With r2SCAN, we obtain for In3RhZr3Ge2 in P-62m a formation enthalpy of -0.51 eV atom⁻¹.

Calculations on HgMg3Se2Te2 in P3m1 with HSE06 yield a computed energy gap of 1.44 eV.